Computed values

formula, space group, case, theory, remark, substitutional energy [eV]
ordered Hf0.5Zr0.5O2, No. 4, "Y_Zr, 1 in 4", r²SCAN, doubtful: it includes the strain energy of another functional's geometry, 2.69
Mg3Al2O6, R3m, "Ga substituting for Mg (site 2 of 3), 1 in 12", PBEsol, -, 3.13
PdGa5, No. 140, "Zn_Ga (2-fold site), 1 in 20", PBEsol, doubtful, 0.04
hexagonal ReB2, P63/mmc, "P substituting for B, 1 in 16", r²SCAN, doubtful, 1.45
MgScGaO4, No. 160, "Au_Mg, 1 in 4", MACE-MPA-0 (machine-learned potential), -, 7.02
ZrSn2S4Se2, No. 156, "Hf_Zr, 1 in 4", MACE-MPA-0+D3(BJ) (machine-learned potential), -, -0.11
Li3TlTe3, No. 221, "Pb_Tl, 1 in 8", PBEsol, doubtful: it includes the strain energy of another functional's geometry, -0.26
Na2O, Fm-3m, "Mg substituting for Na, 1 in 32", PBE+D3(BJ), -, -0.45
MnO, No. 166, "Cl_O, 1 in 14", LAK, doubtful: it includes the strain energy of another functional's geometry, 4.68
Ge2SiN4, No. 9, "Ga_Ge (site 1 of 2), 1 in 8", PBEsol, -, 0.79
ZnAlGaSe4, I-4, "Ge substituting for Ga, 1 in 5", r²SCAN, -, 2.04
In2Ga2AlP5, No. 8, "Hf_In (site 1 of 2), 1 in 6", SevenNet-0 (machine-learned potential), -, -0.57